O_i in amorphous InGaZnO₄, at a site where it rests at charge 0 as a peroxide ion, with O bonded to Ga at 1.87 Å, Zn at 2.24 Å, and O bonded to Zn at 2.02 Å, Zn at 2.17 Å, In at 2.31 Å
functional: hybrid DFT (HSE06)
remark: a learned potential made the glass; not checked against measurements, and a related check on crystals missed; the RPA puts such levels lower in energy; one site in one model; includes a lasting rearrangement of the glass
Ec − ε(0/2−): 1.00 eV

interstitial H in a non-crystalline In-Sn-Zn mixed oxide (In:Sn:Zn = 1:1:1 by moles of metal), mean value over samples
functional: DFT (r2SCAN)
remark: a learned potential made the glass; not checked against measurements; the RPA puts such levels lower in energy; some of its traps are shallow in r2SCAN, and may ionise in a larger cell
energy of the conduction band minimum relative to the (+1/-1) transition level, between each charge state's most favourable site: -0.91 eV